{"formula": "exchange reaction CoCl2(g) + AlH(CH3)2(g) → CoHCl(g) + Al(CH3)2Cl(g)", "xc": "ωB97X-D3(BJ)", "d(Co–H) of the new bond in the first product [Å]": 1.57, "first-product Mayer bond order for the newly created Co–H bond": 0.96, "Hirshfeld charge q(Co) in the first product [e]": 0.47, "Al–Cl internuclear separation for the new bond in the second-listed product [Å]": 2.11, "second-product Mayer bond order for the newly created Al–Cl bond": 1.14, "Hirshfeld charge on Al in the second product [e]": 0.58}